Computed values

At the r²SCAN on r²SCAN+rVV10 geometries level, a surface N atom (bonded to 2 H and Si, and to Hf of the adsorbate; donating an H bond to N; 0.1 Å above the adsorbate-free surface's top heavy atom; one of 2 alike) beside the adsorbed product of the step Hf-N-H* + SiH2I2 → Hf-N-SiH2I* + HI (earlier: HfCl4 binds at N-H and loses Cl as HCl, then NH3 replaces the grafted group's Cl with NH2, releasing HCl (three times)) on β-Si3N4 (0001) with surface densities of 6.0 nm⁻² for NH2 and 6.0 nm⁻² for NH (adsorbed at a surface density of 0.67 × 10¹⁴ per cm²) (remark: the product may have lower forms) shows a ground-state Bader charge of N of -1.63 e, a net Bader charge of the core-ionized nitrogen atom, core-hole charge included of -1.45 e and a range (max − min) of N 1s shifts over like atoms in the initial-state approximation of 0.20 eV.